Compound, System, Functional, Remark, Harmonic wavenumber [cm⁻¹]
"hydroxylated m-HfO2(-111) surface (OH coverage: 2.3 nm⁻² terminal, 2.3 nm⁻² bridging)", "band of the Hf-O stretch of O bonded to Hf and Si (mixed with the antisymmetric Hf-O stretch of O bonded to three Hf and Si; one mode per cell) at the reacting site after the step O-H* + Si2Cl6 → O-Si(SiCl3)Cl2* + HCl (SiCl3 = trichlorosilyl), cell covering 1.3 square nanometres", rev-vdW-DF2, such values missed their lab check in r2SCAN+rVV10; the product may have lower forms, 596